Calculated properties

## Cd3 S4 Zn1 (space group P-43m, No. 215), (001)-plane biaxial strain: +1%
DFT (PBEsol) results
frequency of the lowest Γ-point optical mode (negative values denote imaginary frequencies): 53.77 cm-1